Simulation summary

beta-gallium sesquioxide (C2/m), complex of carbon incorporated on the oxygen sublattice and sulfur incorporated on the oxygen sublattice, charge +1, spin 1/2, on the O site with 3 Ga at a mean 1.91 Å and the O site with 3 Ga at a mean 1.91 Å, about C1 symmetry, nucleus: S with 1 C at 1.75 Å and 2 Ga at 2.23 to 2.35 Å, part of the defect, 1.75 Å from the atom with the most spin
functional: PBEsol on HSE06 geometries
remark: this charge is never the stable one
³³S NQCC: -20.3 MHz
integrated spin magnetization in the atom's Voronoi volume: 0.138 electrons

a-HfF4, ligand transfer F* + Zn(CH3)2 → CH3* + ZnF(CH3), which hands CH3 to a top Hf atom (originally bonded to 6 F), 1.39 nm² slab cell
functional: r2SCAN+rVV10
remark: one site of one small amorphous model
ZPE correction to the activation energy (from the start of the reaction path): -0.02 eV
ΔZPE of the transition state relative to the separated reactants: 0.05 eV
ZPE correction to the adsorption energy before reaction: 0.06 eV
ZPE correction to the reaction energy (separated reactants → separated products): -0.02 eV

gaseous GaF2I, name: difluoroiodogallium
functional: binary-encounter-Bethe (BEB) theory on G0W0 levels//ωB97X-D3(BJ)
remark: not checked against measurements
total electron impact ionisation cross-section at 12 eV: 0.284 Å²
total electron impact ionisation cross-section at 15 eV: 1.30 Å²
total electron impact ionisation cross-section at 20 eV: 3.38 Å²
total electron impact ionisation cross-section at 30 eV: 6.27 Å²
total electron impact ionisation cross-section at 50 eV: 8.78 Å²
total electron impact ionisation cross-section at 70 eV: 9.48 Å²

bare θ-TaN(0001), ending in Ta, ordered monolayer of the thiol C4H10S (R-SH → RS* + ½ H2, R = butyl), 5.38 molecules per nm², 2 per cell
functional: rev-vdW-DF2
remark: this kind of calculation missed its lab check; such changes were mostly too negative
ΔWF upon coating: -2.60 eV

GaN (wurtzite), Ca content 25% and Nb content 12.5% of cation sites, σ = 0, single SQS configuration, Ga30Ca12Nb6N48
functional: r2SCAN+rVV10
remark: not checked against measurements
lattice parameter a: 3.356 Å
lattice constant c: 5.399 Å

an O vacancy with added F near the interface of amorphous La2O3 on amorphous SiO2, 0.3 Å into the amorphous SiO2 from interface 1
functional: hybrid DFT (HSE06)
remark: one site in one model; not checked against measurements
DFT reaction energy of passivation against F2 molecules, E_F at mid-gap in amorphous La2O3 (negative values exothermic): -5.79 eV
reaction energy of passivation by HF with release of 1/2 H2, Fermi level at midgap of amorphous La2O3 (negative = exothermic): -2.89 eV

reaction CH* → C* + H* on Sc/Si-terminated ScSi(010) (axes c < a < b)
functional: harmonic transition-state theory on RPBE//rev-vdW-DF2
log₁₀ of the forward rate constant k_f (s⁻¹) at 200 °C: 0.3
log₁₀ of the forward rate constant k_f (s⁻¹) at 300 °C: 2.5
log₁₀ of the forward rate constant k_f (s⁻¹) at 400 °C: 4.1
log10 of the site-normalized backward rate constant in s⁻¹ at unit coverages, 300 °C: 8.3

amorphous phase of In-Ga-Zn-O with 2:1:1 cation stoichiometry, O atom (bonded to 3 In and 1 Ga; 3.13 Å from the defect) at an O vacancy holding one H (charge +1; as H on metal; the missing O was bonded to 3 In; nearest metals In at 1.9 Å, In at 2.1 Å, In at 2.3 Å, In at 3.1 Å and Ga at 3.3 Å)
functional: DFT (r2SCAN)
remark: such values missed their lab check; a learned potential made the glass
¹⁷O C_Q: -2.30 MHz
asymmetry parameter η of the electric field gradient tensor: 0.81